Computed values

| compound | space group | method | softest optical mode frequency at q = 0 (negative if unstable) [cm⁻¹] |
|---|---|---|---|
| tetragonal MnFe2Ni3 | P4/mmm, tetragonal | MEAM (force field) | 81.50 |